Compound	Symmetry	Case	Method	Result
Ge4 Pb1 Si10 Sn1	Amm2	-	DFT-PBEsol	onset of strong absorption (10 per μm) 1.696 eV; reflectance at 589 nm 48.91 %; refractive index at 589 nm 5.316; extinction coefficient at 589 nm 1.314; refractive index at 193 nm 0.772; extinction coefficient at 193 nm 2.418
Nb2MoNi	P4/mmm	V substituting for Nb, 1 in 16	DFT-r2SCAN	lattice constant a 3.205 Å; lattice constant c 6.003 Å; mean distance from the doped site to its 14 nearest neighbours 2.812 Å; change in volume per atom -0.773 %
Hf1 Se2 Ta1 Te2	P2/m	2D form, 1 monolayer	r2SCAN+D3(BJ)	calculated band gap 0.00 eV
Ba2 Bi2 Sn1	Immm	(001) face, 15.3-Å-thick slab	r2SCAN+SOC	density of states within about 0.2 eV of the Fermi level 0.587 states/eV per atom